1. SrNi2Si2 (I4/mmm), (101) surface, 7.5 Å film: HSE06 calculated bandgap 0.0 eV
2. Hf₂TaSSe₅ (#8), 2D form, 2-layer: LDA calculated bandgap 0.0 eV